gaseous YHCl2, name: dichlorohydridoyttrium; ωB97M-V without VV10//ωB97X-D3(BJ) (remark: not checked against measurements); mean static electronic polarizability: 10.4 Å³
gaseous SeHBr, name: bromohydridoselenium; ωB97M-V without VV10//ωB97X-D3(BJ) (remark: not checked against measurements); mean static electronic polarizability: 7.69 Å³
gaseous SiCpMe, name: (cyclopentadienyl)(methyl)silicon; ωB97M-V without VV10//ωB97X-D3(BJ) (remark: not checked against measurements); mean static electronic polarizability: 15.3 Å³
gaseous MoCl(OEt), name: chloro(ethoxo)molybdenum; ωB97M-V without VV10//ωB97X-D3(BJ) (remark: not checked against measurements); mean static electronic polarizability: 13.5 Å³
gaseous SiF(OH), name: fluoro(hydroxo)silicon; ωB97M-V without VV10//ωB97X-D3(BJ) (remark: not checked against measurements); mean static electronic polarizability: 5.03 Å³
gaseous AlMe(vinyl), name: methyl(vinyl)aluminium; ωB97M-V without VV10//ωB97X-D3(BJ) (remark: not checked against measurements); mean static electronic polarizability: 11.9 Å³
gaseous Al(NCO)3, name: tris(isocyanato)aluminium; ωB97M-V without VV10//ωB97X-D3(BJ) (remark: not checked against measurements); mean static electronic polarizability: 12.6 Å³
gaseous GaMe2(CF3), name: dimethyl(trifluoromethyl)gallium; ωB97M-V without VV10//ωB97X-D3(BJ) (remark: not checked against measurements); mean static electronic polarizability: 10.3 Å³
gaseous Ru(allyl)2, name: bis(allyl)ruthenium; ωB97M-V without VV10//ωB97X-D3(BJ) (remark: not checked against measurements; a ground state's spin is unsure); mean static electronic polarizability: 16.3 Å³
gaseous Hf(MeCp)(NMe2)2, name: bis(dimethylamido)(methylcyclopentadienyl)hafnium; ωB97M-V without VV10//ωB97X-D3(BJ) (remark: not checked against measurements); mean static electronic polarizability: 27.0 Å³
gaseous Ni(EtCp)2, name: bis(ethylcyclopentadienyl)nickel; ωB97M-V without VV10//ωB97X-D3(BJ) (remark: not checked against measurements); mean static electronic polarizability: 26.2 Å³
gaseous Hf(iPr)Cl3, name: trichloro(isopropyl)hafnium; ωB97M-V without VV10//ωB97X-D3(BJ) (remark: not checked against measurements); mean static electronic polarizability: 17.7 Å³